- ordered Mg0.5Cd0.25Zn0.25Se0.5S0.5 (Cm): r2SCAN+D3(BJ)-ATM average ε_∞ 4.882, directionally averaged long-wavelength refractive index 2.209
- WKCsO2F4 (Cm), +3% (001) biaxial strain: r2SCAN+D3(BJ)-ATM average ε_∞ 2.361, directionally averaged long-wavelength refractive index 1.536
- CaThF6 (Fm-3m): r2SCAN+D3(BJ) average ε_∞ 1.851, directionally averaged long-wavelength refractive index 1.360, birefringence (n_e − n_o) 0.000
- GaAlBP3 (P3m1): PBEsol (remark: doubtful) average ε_∞ 9.960, directionally averaged long-wavelength refractive index 3.156